First-principles data

* GaZnHf2 (No. 123): PBEsol density of states within about 0.2 eV of the Fermi energy 0.713 states/eV per atom, mean Fermi velocity ⟨vF⟩ 3.683 10⁵ m/s, VRH shear modulus G 50.78 GPa, VRH Young's modulus 133.7 GPa, elastic tensor component C11 165.9 GPa, elastic tensor component C12 97.92 GPa
* MoSi2-type Au2Al: WC density of states within about 0.2 eV of the Fermi energy 0.235 states/eV per atom, mean Fermi velocity ⟨vF⟩ 11.61 10⁵ m/s
* NbTiHfN3 (No. 107), at 1.5 GPa: PBEsol density of states within about 0.2 eV of the Fermi energy 0.379 states/eV per atom
* AuMg2Ba (No. 63): PBEsol (remark: doubtful) density of states within about 0.2 eV of the Fermi energy 0.529 states/eV per atom
* GaCuBaGe2 (No. 119), constrained to the BaAgGaGe2 lattice: HSE06 density of states within about 0.2 eV of the Fermi energy 0.245 states/eV per atom
* CdAu (No. 166), constrained to the AuAg lattice: r2SCAN density of states within about 0.2 eV of the Fermi energy 0.276 states/eV per atom, mean Fermi velocity ⟨vF⟩ 12.69 10⁵ m/s
* NiRuMo2 (No. 47): LDA density of states within about 0.2 eV of the Fermi energy 0.920 states/eV per atom, mean Fermi velocity ⟨vF⟩ 3.635 10⁵ m/s
* Hf2In2N (R-3m), at 4 GPa: HSE12 density of states within about 0.2 eV of the Fermi energy 0.274 states/eV per atom